Simulation summary

Task: estimate the RPBE on r2SCAN geometries result for Rh migration by the vacancy mechanism in TaC (Fm-3m) (on C's site, paired with a vacancy of C, rich limits set by the pure elements or spontaneous vacancies, ignoring other compounds) (remark: the same calculation in r2SCAN missed its lab check; diffusion in real samples may be far faster).
Answer: activation energy of diffusion with equilibrium vacancies (Ta-rich) 2.69 eV and activation energy of diffusion with equilibrium vacancies (C-rich) 3.11 eV